substitutional Pt at a site 4.5 Å below the Ti(0001) surface was studied in rev-vdW-DF2 (remark: magnetic, but relaxed without spin), where its height of Pt above the clean surface's top atoms equals -4.52 Å, its displacement of Pt from the lattice site equals 0.01 Å, its distance from Pt to the nearest Ti equals 2.79 Å, its Bader charge of Pt equals -2.35 e and its largest displacement of a host atom equals 0.24 Å.

Pt_Si in NiSi(010) (Ni/Si-terminated, site depth 5.0 Å) (indexed with b < a < c) was studied in rev-vdW-DF2, where its height of Pt above the clean surface's top atoms equals -4.87 Å, its displacement of Pt from the lattice site equals 0.16 Å, its distance from Pt to the nearest Si equals 2.46 Å, its distance from Pt to the nearest Ni equals 2.50 Å, its Bader charge of Pt equals -0.72 e and its largest displacement of a host atom equals 0.36 Å.

substitutional Pt at the Ta site 1.2 Å below the Si-terminated TaSi2(10-12) surface was studied in rev-vdW-DF2, where its height of Pt above the clean surface's top atoms equals -1.47 Å, its displacement of Pt from the lattice site equals 0.28 Å, its distance from Pt to the nearest Si equals 2.47 Å, its distance from Pt to the nearest Ta equals 2.99 Å, its Bader charge of Pt equals -1.23 e and its largest displacement of a host atom equals 0.60 Å.

Within rev-vdW-DF2, Pt substituting for one Al atom at a depth of 2.1 Å in Al/Ru-terminated RuAl(110) is found to have a height of Pt above the clean surface's top atoms of -2.04 Å, a displacement of Pt from the lattice site of 0.08 Å, a distance from Pt to the nearest Ru of 2.62 Å, a distance from Pt to the nearest Al of 2.89 Å, a Bader charge of Pt of -0.62 e and a largest displacement of a host atom of 0.14 Å.

substitutional Pt at a site 0.7 Å below the Ru(10-10) surface was studied in rev-vdW-DF2, where its height of Pt above the clean surface's top atoms equals -0.57 Å, its displacement of Pt from the lattice site equals 0.11 Å, its distance from Pt to the nearest Ru equals 2.65 Å, its Bader charge of Pt equals -0.51 e and its largest displacement of a host atom equals 0.06 Å.

substitutional Pt at a site 1.4 Å below the Mo(100) surface was studied in rev-vdW-DF2, where its height of Pt above the clean surface's top atoms equals -1.11 Å, its displacement of Pt from the lattice site equals 0.34 Å, its distance from Pt to the nearest Mo equals 2.74 Å, its Bader charge of Pt equals -1.12 e and its largest displacement of a host atom equals 0.43 Å.

Within rev-vdW-DF2, the Pt_Ir substitutional defect in the outermost plane of the stepped Ir(211) facet is found to have a height of Pt above the clean surface's top atoms of 0.07 Å, a displacement of Pt from the lattice site of 0.07 Å, a distance from Pt to the nearest Ir of 2.69 Å, a Bader charge of Pt of -0.20 e and a largest displacement of a host atom of 0.03 Å.

Pt substituting for one Al atom at a depth of 4.3 Å in Al/Rh-terminated RhAl(110) was studied in rev-vdW-DF2, where its height of Pt above the clean surface's top atoms equals -4.29 Å, its displacement of Pt from the lattice site equals 0.02 Å, its distance from Pt to the nearest Rh equals 2.64 Å, its distance from Pt to the nearest Al equals 2.94 Å, its Bader charge of Pt equals -0.65 e and its largest displacement of a host atom equals 0.12 Å.

one Pt atom in Pd(100) (substitutional site, top surface layer) was studied in rev-vdW-DF2, where its height of Pt above the clean surface's top atoms equals -0.07 Å, its displacement of Pt from the lattice site equals 0.07 Å, its distance from Pt to the nearest Pd equals 2.71 Å, its Bader charge of Pt equals -0.19 e and its largest displacement of a host atom equals 0.05 Å.

Pt in place of one Si atom 3.1 Å below the Si-terminated PtSi(011) surface (axes b < a < c) was studied in rev-vdW-DF2, where its height of Pt above the clean surface's top atoms equals -2.76 Å, its displacement of Pt from the lattice site equals 0.38 Å, its distance from Pt to the nearest Si equals 2.45 Å, its distance from Pt to the nearest Pt equals 2.68 Å, its Bader charge of Pt equals -0.55 e and its largest displacement of a host atom equals 0.66 Å.

Pt in place of one Rh atom in the top plane of the Rh(110) surface was studied in rev-vdW-DF2 (remark: run without spin, though it may be magnetic), where its height of Pt above the clean surface's top atoms equals 0.05 Å, its displacement of Pt from the lattice site equals 0.05 Å, its distance from Pt to the nearest Rh equals 2.65 Å, its Bader charge of Pt equals -0.29 e and its largest displacement of a host atom equals 0.02 Å.

the Si-terminated tetragonal MoSi2(112) surface with one Si atom at 2.5 Å depth replaced by Pt was studied in rev-vdW-DF2, where its height of Pt above the clean surface's top atoms equals -2.24 Å, its displacement of Pt from the lattice site equals 0.30 Å, its distance from Pt to the nearest Si equals 2.44 Å, its distance from Pt to the nearest Mo equals 2.64 Å, its Bader charge of Pt equals -1.18 e and its largest displacement of a host atom equals 0.36 Å.

Within rev-vdW-DF2, Pt in place of one Co atom in the top plane of the ferromagnetic Co(0001) surface is found to have a height of Pt above the clean surface's top atoms of 0.19 Å, a displacement of Pt from the lattice site of 0.19 Å, a distance from Pt to the nearest Co of 2.52 Å, a Bader charge of Pt of -0.68 e, a change in the slab's magnetic moment of -1.1 μB and a largest displacement of a host atom of 0.05 Å.

substitutional Pt at a site 1.8 Å below the Cu(100) surface was studied in rev-vdW-DF2, where its height of Pt above the clean surface's top atoms equals -1.68 Å, its displacement of Pt from the lattice site equals 0.07 Å, its distance from Pt to the nearest Cu equals 2.57 Å, its Bader charge of Pt equals -0.62 e and its largest displacement of a host atom equals 0.10 Å.

Pt substituting for one Ti atom at a depth of 1.3 Å in Al-terminated γ-TiAl(110) (Miller indices refer to the four-atom cell) was studied in rev-vdW-DF2, where its height of Pt above the clean surface's top atoms equals -1.17 Å, its displacement of Pt from the lattice site equals 0.15 Å, its distance from Pt to the nearest Al equals 2.63 Å, its distance from Pt to the nearest Ti equals 2.83 Å, its Bader charge of Pt equals -2.62 e and its largest displacement of a host atom equals 0.14 Å.

Pt in place of one Ta atom 1.3 Å below the Al-terminated Al3Ta(110) surface was studied in rev-vdW-DF2, where its height of Pt above the clean surface's top atoms equals -1.44 Å, its displacement of Pt from the lattice site equals 0.18 Å, its distance from Pt to the nearest Al equals 2.51 Å, its Bader charge of Pt equals -2.54 e and its largest displacement of a host atom equals 0.18 Å.

one Pt atom filling a single Ti vacancy 1.8 Å beneath the Si-terminated (111) facet of TiSi2 (C54) (shortest axis a, longest axis c) was studied in rev-vdW-DF2 (remark: the clean surface is partly reconstructed), where its height of Pt above the clean surface's top atoms equals -2.18 Å, its displacement of Pt from the lattice site equals 0.43 Å, its distance from Pt to the nearest Si equals 2.45 Å, its Bader charge of Pt equals -1.22 e and its largest displacement of a host atom equals 0.38 Å.